Task: estimate the DFT-r2SCAN result for TiVCu [P4/nmm, #129].
Answer: magnetization M 0.0 Bohr magnetons per atom

Task: estimate the DFT-r2SCAN result for MgMn$_{4}$S$_{8}$ [F$\bar{4}$3m, #216].
Answer: magnetization M 1.1 Bohr magnetons per atom

Q: What does DFT-r2SCAN give for NbV$_{5}$Sb$_{2}$ [P$\bar{4}$m2, #115]?
A: The magnetization M is 0.0 Bohr magnetons per atom.

Task: estimate the r2SCAN+U result for Ni$_{5}$(SeO$_{3}$)$_{4}$Cl$_{2}$ [P$\bar{1}$, #2].
Answer: magnetization M 0.1 Bohr magnetons per atom

Task: estimate the DFT-r2SCAN result for Rb$_{4}$LiF$_{6}$ [Cc, #9].
Answer: magnetization M 0.1 Bohr magnetons per atom

Task: estimate the DFT-r2SCAN result for BaLa$_{2}$Ir [R$\bar{3}$m, #166].
Answer: magnetization M 0.0 Bohr magnetons per atom

Q: What does DFT-r2SCAN give for LaIrSbO6 [P312]?
A: The magnetization M is 0.1 Bohr magnetons per atom.

Q: What does r2SCAN+U give for Na2CrF4 [P21/c]?
A: The magnetization M is 0.6 Bohr magnetons per atom.

Task: estimate the r2SCAN+U+rVV10 result for Cs$_{2}$MnVBr$_{6}$ [Fm$\bar{3}$m, #225].
Answer: magnetization M 0.8 Bohr magnetons per atom

Task: estimate the DFT-r2SCAN result for VCrIr$_{3}$ [P$\bar{1}$, #2].
Answer: magnetization M 0.0 Bohr magnetons per atom

Task: estimate the r2SCAN+U result for MnFeSbO$_{6}$ [P4$_{2}$nm, #102].
Answer: magnetization M 0.0 Bohr magnetons per atom

Task: estimate the DFT-r2SCAN result for MgCoRuSi [F-43m].
Answer: magnetization M 0.0 Bohr magnetons per atom

Task: estimate the DFT-r2SCAN result for Ce$_{2}$PuTaN$_{5}$ [Cmc2$_{1}$, #36].
Answer: magnetization M 0.7 Bohr magnetons per atom

Task: estimate the DFT-r2SCAN result for Mg3Ni8In [R3m].
Answer: magnetization M 0.2 Bohr magnetons per atom

Task: estimate the DFT-r2SCAN result for Mn$_{4}$Se$_{3}$S$_{2}$ [C2/m, #12].
Answer: magnetization M 0.0 Bohr magnetons per atom

Q: What does DFT-r2SCAN give for LaCo2Al [P63/mmc]?
A: The magnetization M is 0.8 Bohr magnetons per atom.